TiSnSe4 in P2/m, sheet, 1 layer
functional: DFT (LDA)
cleavage energy: 0.27 J/m^2

rhombohedral cadmium chloride in R-3m, nanosheet, 2-layer-thick film
functional: r2SCAN+rVV10
cleavage energy: 0.21 J/m^2

monoclinic ordered W0.5Mo0.5Se2 in C2/m, nanosheet, 2-layer-thick film
functional: r2SCAN+D3(BJ)
cleavage energy: 0.47 J/m^2

CdI2-type hafnium disulfide, nanosheet, 1L
functional: PBE+D3(BJ)
cleavage energy: 0.39 J/m^2

tetragonal gold(I) iodide in P4_2/ncm, nanosheet, 3-layer-thick film
functional: PBE+D3(BJ)
cleavage energy: 0.33 J/m^2

NbS2 in P63/mmc, sheet, 2 layers
functional: PBE+D3(BJ)
cleavage energy: 0.62 J/m^2

hexagonal tantalum ditelluride in P6_3/mmc, nanosheet, 4-layer-thick film
functional: PBE+D3(BJ)
cleavage energy: 0.66 J/m^2

rhombohedral WSTe in R3m, nanosheet, 1L
functional: DFT (LDA)
cleavage energy: 0.28 J/m^2

monoclinic VSn2S6 in C2/m, nanosheet, 2-layer-thick film
functional: PBE+D3(BJ)
cleavage energy: 0.36 J/m^2

SiSSe in P3m1, sheet, 3 layers
functional: r2SCAN+rVV10
cleavage energy: 0.31 J/m^2

brucite-type H2ZnO2, nanosheet, 1L
functional: PET-MAD-S 1.6+D3(BJ) (machine-learned potential)
cleavage energy: 0.61 J/m^2

rhombohedral BiSbTe3 in R3m, nanosheet, 1L
functional: PBE+D3(BJ)
cleavage energy: 0.46 J/m^2

monoclinic Ge5SiP6 in Cm, nanosheet, 2-layer-thick film
functional: PET-OMat-S+D3(BJ) (machine-learned potential)
cleavage energy: 0.42 J/m^2

rhombohedral SnSb2Te4 in R-3m, nanosheet, 2-layer-thick film
functional: rev-vdW-DF2
remark: doubtful
cleavage energy: 0.36 J/m^2

orthorhombic MgSn2O3 in Cmc2_1, nanosheet, 2-layer-thick film
functional: SevenNet-l3i5+D3(BJ) (machine-learned potential)
cleavage energy: 0.39 J/m^2

rhombohedral antimony selenide, nanosheet, 2-layer-thick film
functional: PET-MAD-S 1.6+D3(BJ) (machine-learned potential)
cleavage energy: 0.37 J/m^2

SnSSe in Pm, sheet, 1 layer
functional: r2SCAN+D3(BJ)
cleavage energy: 0.28 J/m^2

Sb2S3 in Pnma, sheet, 1 layer
functional: PBE+D3(BJ)
cleavage energy: 0.58 J/m^2

rhombohedral Sc2SeTe2 in R3m, nanosheet, 1L
functional: PET-OMAD-S+D3(BJ) (machine-learned potential)
cleavage energy: 0.65 J/m^2

beta-gallium selenide, nanosheet, 1L
functional: PET-OMat-S+D3(BJ) (machine-learned potential)
cleavage energy: 0.30 J/m^2

α-tin monoxide, nanosheet, 1L
functional: vdW-DF
cleavage energy: 0.29 J/m^2

monoclinic NbW2S6 in Cm, nanosheet, 2-layer-thick film
functional: PBE+D3(BJ)
cleavage energy: 0.63 J/m^2

monoclinic PdTaNbSe6 in Cm, nanosheet, 2-layer-thick film
functional: PBE+D3(BJ)
cleavage energy: 0.56 J/m^2

monoclinic Sn3GeSSe7 in Pm, nanosheet, 2-layer-thick film
functional: SevenNet-0+D3(BJ) (machine-learned potential)
cleavage energy: 0.31 J/m^2

WMoO4 in Cm, sheet, 2 layers
functional: CHGNet 0.3.0+D3(BJ) (machine-learned potential)
cleavage energy: 0.53 J/m^2

alpha-titanium trichloride, nanosheet, 2-layer-thick film
functional: rev-vdW-DF2
cleavage energy: 0.24 J/m^2

monoclinic ordered WS1.5Se0.5 in Cm, nanosheet, 2-layer-thick film
functional: PBE+D3(BJ)
cleavage energy: 0.59 J/m^2

monoclinic Bi2Sb2SeTe5 in C2/m, nanosheet, 1L
functional: PET-MAD-S 1.6+D3(BJ) (machine-learned potential)
cleavage energy: 0.35 J/m^2

Bi5SbTe9 in Cm, sheet, 1 layer
functional: SevenNet-l3i5+D3(BJ) (machine-learned potential)
cleavage energy: 0.45 J/m^2

tetragonal lithium hydroxide in P4/nmm, nanosheet, 3-layer-thick film
functional: DFT (LDA)
cleavage energy: 0.32 J/m^2

GeS2 in P42/nmc, sheet, 2 layers
functional: PBE+D3
cleavage energy: 0.27 J/m^2

Bi2Sb2Se3Te3 in Cm, sheet, 3 layers
functional: PBE+D3(BJ)
cleavage energy: 0.43 J/m^2